DFT results

Compound & Case & Theory & Remark & log10 of the rate constant (s⁻¹) for reaction from the adsorbed state at 300 °C & log10 of the rate constant (s⁻¹) for reaction from the adsorbed state at 400 °C \\
\hline
hydroxylated α-cristobalite SiO$_{2}$(101) (single silanols, 4.9 OH/nm²) & reaction O-W(NtBu)2(NMe2)* + H2O2 → O-W(NtBu)2(OOH)* + HNMe2 (co-reactant's ligand exchange; following O-H* + W(NtBu)2(NMe2)2 → O-W(NtBu)2(NMe2)* + HNMe2; the grafted W is bonded to one O of the surface), 1.63 nm² cell & transition-state theory on HSE06-D3(BJ)//r2SCAN+rVV10 & r2SCAN+rVV10 missed its lab check on barriers; the products lie above the transition state & 6.6 & 7.4 \\